Computed values

With r2SCAN+rVV10, we obtain for the reaction O-H* + Sn(NMe2)4 → O-Sn(NMe2)3* + HNMe2 (first ligand exchange) on hydroxylated m-HfO2(-111) (2.3 terminal OH, 2.3 bridging OH and 2.3 H2O per nm²) (surface cell area 1.31 nm²) a length of the new Sn-O bond in the product of 1.98 Å.